First-principles data

Formula  Case  Theory  Remark  Result
As_Ga in the vicinity of the Al₂O₃/In₀.₅Ga₀.₅As(001) (As-terminated) interface  5.4 Å into the In0.5Ga0.5As from interface 2, the lower As-terminated (001) face of In0.5Ga0.5As against Al2O3, at a site bonded to 4 As  HSE06  one site in one model; one charge is only metastable; this method missed its lab check; includes rebonding  Franck–Condon (vertical) charge transition level, -1 → 0, above the In₀.₅Ga₀.₅As valence band edge 0.28 eV; E_relax after vertical transition (-1 → 0) 0.83 eV; ΔQ between the relaxed geometries of charge states 0 and -1 16.3 amu^½ Å
antipolar orthorhombic (Pbca) ZrO₂ co-doped with 6.25 cat.% Mg and 6.25 cat.% W  stress-free, one quasi-random Zr28Mg2W2O64 cell  PBEsol  not checked against measurements  calculated band gap (counting any defect levels) 2.6 eV
m-zirconia  Ta-Ca pair (Ta_Zr–Ca_Zr), charge 0, spin 1/2, about C1 symmetry, nucleus: Zr with 7 O at 2.04 to 2.27 Å, 2.13 Å from the atom with the most spin  r2SCAN on HSE06 geometries  this charge is never the stable one; the isotropic part is numerically unsure by about 3 MHz; the isotropic part lacks core polarization; in a test radical the isotropic part was over 25% off the all-electron value  ⁹¹Zr isotropic hyperfine coupling constant 11.3 MHz
Mo(C₆H₆)₂ adsorbed on Mo(321) already carrying 1.2 C₆H₆ adsorbates per square nanometre  1.67 nm² cell  RPBE//rev-vdW-DF2  the same calculation in rev-vdW-DF2 missed its lab check on clean surfaces; an adsorbate's ring lies on the surface, and has nearly left its metal  energy of adsorption (negative = exothermic) -1.14 eV; change in adsorbate binding energy from the clean surface (positive = weakened, negative = strengthened) 1.47 eV
Al2O3 on GaN(0001)  O atom (bonded to 3 Al at 1.73 to 1.90 Å; 4.3 Å from the defect's centre; 2.9 Å into the amorphous Al2O3 from the interface at the Ga face (0001) of GaN) at interstitial H (charge -1; 3.3 Å into the amorphous Al2O3 from the interface at the Ga face (0001) of GaN) in a stack  PBEsol ΔSCF on HSE06 geometries  atoms' shifts narrowly missed their lab check; one small model of the interface; the glass has partly ordered; includes a wider rearrangement of the stack  O 1s core-level shift relative to the same atom in the defect-free structure -0.08 eV; initial-state O 1s binding energy shift relative to the same atom in the defect-free structure -0.07 eV; final-state contribution to the O 1s core-level shift relative to the same atom without the defect -0.01 eV
GeH(SiH₃)₂-H + CH3CO3H + HF in water, oxidation at the Ge-H bond (cluster model of SiGe)  3 further explicit waters, etchant at 1 mol/L, its parts already together, one-step oxidation  ωB97M-V/SMD//B3LYP-D4  this method missed its lab check; probably too high, as this functional overestimates saddles with a long O-O bond  electronic energy of the transition state relative to the separated reactants (Ge-O forms, H-O forms, Ge-H breaks, O-O breaks and 2 H transfers) 87.9 kJ/mol
fluorinated monoclinic HfO2(-111), with 18.3 F per nm²  reaction Hf* + 4 F* + 2 H(Me2amd)(g) → Hf vacancy + HfF2(Me2amd)2(g) + 2 HF(g) (Me2amd = N,N'-dimethylacetamidinate) at a top Hf atom (originally bonded to 6 F; already out on the surface, 6.3 Å from its lattice site), in a rebuilt form of the surface, 1.31 nm² cell  HSE06-D3(BJ)//r2SCAN+rVV10  r2SCAN+rVV10 missed its lab check on which materials etch; the surface has many rebuilt forms, and lower ones may exist; the surface is metastable, as it has a lower form  overall reaction energy per atom removed 2.99 eV
hydroxylated anatase TiO2(001), with 4.7 terminal OH per nm²  surface O atom (bonded to H and Ti, and to C of the adsorbate; donating an H bond to O; 0.3 Å above the adsorbate-free surface's top heavy atom) beside intact adsorbed butanal, coverage 0.78 per nm²  r2SCAN+rVV10  the real surface's full reconstruction is left out; at best metastable, as a reacted form is lower; a bond of the surface opens  O–H bond length 0.98 Å; O–Ti bond length 2.13 Å; oxygen–carbon bond distance to the adsorbate 1.46 Å; length of the hydrogen bond donated to oxygen, measured between H and the acceptor 2.17 Å
amorphous phase of In-Ga-Zn-O with 10:1:1 cation stoichiometry  O atom (bonded to 3 In and 1 Zn; 3.53 Å from the defect) at interstitial H (charge -1; as a hydroxyl; nearest metals In at 2.3 Å, Zn at 2.4 Å, In at 2.5 Å, In at 2.7 Å and In at 2.9 Å)  LAK on r2SCAN geometries  such values missed their lab check; a learned potential made the glass; it may ionize in a larger cell; metals trap two of the electrons, and in HSE06 such forms are almost never as stable as charge +1; includes a lasting rearrangement of the glass  ¹⁷O C_Q -2.82 MHz
(101) surface of α-cristobalite SiO₂ with 4.9 Q³ silanols/nm²  band of the Si-O stretch of OH bonded to Si (mixed with the bend of OH bonded to Si; motion of the slab's own bonds; the lower in wavenumber of 2 such; 2 modes per cell) at the reacting site after the step La-O-H* + HfCl4 → La-O-HfCl3* + HCl (earlier: LaCp3 binds at O-H and loses Cp as CpH, then H2O replaces the grafted group's Cp with OH, releasing CpH (twice)), 1.6 nm² cell  r2SCAN+rVV10  the product may have lower forms  average length of the bonds undergoing the stretching vibration 1.630 Å; Cartesian force constant of the bonded pair projected onto the bond axis 26.3 eV/Å²; proportion of the band due to the named motion 59 %
regular O atom (as a self-trapping site) near the interface of amorphous HfO2 on amorphous SiO2  4.6 Å into the amorphous HfO2 from interface 2, at a site bonded to 2 Hf  HSE06  one site in one model; the defect moves or rebonds away from this site; this method missed its lab check  A_iso(17O) of the atom with the highest spin population, q = +3 -49.7 MHz
a single B adatom on Ir(100)  -  r2SCAN+rVV10  this method missed its lab check on barriers  Ed (hopping, easiest direction) 1.744 eV
amorphous InGaZnO4 with 6.9 OH per nm²  band of the O-H stretch of OH bonded to Ga (one mode per cell) at the reacting site before the step O-Si(SiCl3)Cl2* + H2O → O-Si(SiCl3)Cl(OH)* + HCl (earlier: Si2Cl6 binds at O-H and loses Cl as HCl; SiCl3 = trichlorosilyl), 1.2 nm² cell  PBEsol  not checked against measurements; one small patch, and a learned potential made the glass; rough, from few k-points  in-plane IR intensity per cell (x + y) 26 km/mol
zircon-type ZrSiO₄  Y-Y pair (Y_Zr–Y_Zr), charge -1, spin 1/2, about Cs symmetry, nucleus: Si with 4 O at 1.58 to 1.68 Å, 1.68 Å from the atom with the most spin  DD-PBE0 on HSE06 geometries  the isotropic part lacks core polarization  ²⁹Si Fermi contact term 29.3 MHz; axial spin-dipolar term b of the ²⁹Si A-tensor (A∥ = a_iso + 2b) -1.11 MHz
gaseous La(iPr-fmd)3⁺  doublet, cation of: tris(N,N'-diisopropylformamidinato)lanthanum  ωB97X-D3(BJ)  -  zero-point vibrational energy (ZPVE) 17.696 eV
amorphous phase of In-Ga-Zn-O with 1:2:1 cation stoichiometry  O atom (bonded to 1 In, 1 Ga and 2 Zn; 2.76 Å from the defect) at an O vacancy holding one H (charge +1; as H on metal; the missing O was bonded to 2 In and 1 Ga; nearest metals Ga at 1.9 Å, In at 2.3 Å, In at 2.3 Å, Zn at 3.0 Å and In at 3.7 Å)  HSE06 on r2SCAN geometries  such values missed their lab check; a learned potential made the glass  ¹⁷O C_Q 3.86 MHz